DFT results

* Ti5MoSn3 (space group P63/mcm): r²SCAN incompressibility 123 GPa
* rhombohedral MgNiScTaO<sub>6</sub> (space group R3): r2SCAN+U, with HSE06's ε∞ static dielectric constant κ 16.9
* monoclinic CuPSe<sub>2</sub> (space group P2<sub>1</sub>/c): r2SCAN+rVV10 net magnetic moment μ 0.00 μB per atom
* cubic Th<sub>26</sub>N<sub>27</sub> (space group Fm-3m): r²SCAN formation energy -1.69 eV per atom
* ErScS3 (space group Pnma): HSE06 (remark: 4f levels left out) theoretical minimum direct band gap 2.96 eV
* triclinic Ca<sub>18</sub>Mg<sub>5</sub>PtO<sub>24</sub> (space group P1): PBE0 mass per unit volume 3.80 g/cc, energy relative to competing phases 87 meV/atom
* hexagonal Na<sub>2</sub>Ta<sub>3</sub>N<sub>4</sub> (space group P6<sub>3</sub>/mmc): r²SCAN mass per unit volume 9.23 g/cc, energy relative to competing phases 149 meV/atom, atomisation energy per atom 5.97 eV per atom, Fermi-level density of states 0.43 per eV per atom
* α-cristobalite SiO<sub>2</sub>: r²SCAN mass per unit volume 2.31 g/cc, atomisation energy per atom 6.46 eV per atom; vs expt.: density = 2.3 g/cm³ (low cristobalite, 296 K), cohesive energy = 6.4 eV per atom (α-cristobalite)